DFT results

- Al5 Ir1 Ti1 (P4/mmm): HSE06 single-crystal elastic constant C44 68.13 GPa, Poisson's ratio (Voigt–Reuss–Hill average) 0.265, longitudinal sound speed in the polycrystalline material 6.370 km s⁻¹, transverse acoustic velocity v_T in polycrystalline form 3.602 km s⁻¹, Debye temperature Θ_D from the average sound velocity 472.1 K
- Ge1 Hf1 Ru2 (P4/mmm): GAM single-crystal elastic constant C44 139.1 GPa, Poisson's ratio (Voigt–Reuss–Hill average) 0.243, longitudinal sound speed in the polycrystalline material 5.502 km s⁻¹, transverse acoustic velocity v_T in polycrystalline form 3.204 km s⁻¹, Debye temperature Θ_D from the average sound velocity 428.1 K
- Ca2 Cd1 O4 Zn1 (I-42m): PET-OMat-S (machine-learned potential) (remark: doubtful: it relaxed to a cell whose proportions differ from the given one's by over 8%) single-crystal elastic constant C44 32.69 GPa, Poisson's ratio (Voigt–Reuss–Hill average) 0.386, longitudinal sound speed in the polycrystalline material 5.286 km s⁻¹, transverse acoustic velocity v_T in polycrystalline form 2.276 km s⁻¹, Debye temperature Θ_D from the average sound velocity 303.2 K
- C1 Si1 Sn8 (I-4): PET-OMAD-S (machine-learned potential) single-crystal elastic constant C44 28.37 GPa, Poisson's ratio (Voigt–Reuss–Hill average) 0.314, longitudinal sound speed in the polycrystalline material 3.766 km s⁻¹, transverse acoustic velocity v_T in polycrystalline form 1.959 km s⁻¹, Debye temperature Θ_D from the average sound velocity 214.0 K